PET-OMat-S (machine-learned potential) run on ordered Ga0.5Al0.5N [P3m1, No. 156], P3m1-type order, 17% pairs of dissimilar atoms finished: ΔE relative to the P3m1 ordered structure (33% unlike pairs) = -0.419 meV atom⁻¹
rigid-ion Morse (force field) run on ordered Mg0.5Zn0.5O [P3m1, No. 156], P3m1-type order, 17% pairs of dissimilar atoms finished: ΔE relative to the P3m1 ordered structure (33% unlike pairs) = 0.168 meV atom⁻¹
WC run on Ga2AlN3 [P63mc, No. 186] finished: ΔE relative to the P3m1 ordered structure (33% unlike pairs) = -0.036 meV atom⁻¹
PBE run on MgZn2O3 [P3m1], P3m1 order with 17% unlike pairs finished: ΔE relative to the P3m1 ordered structure (33% unlike pairs) = 2.351 meV atom⁻¹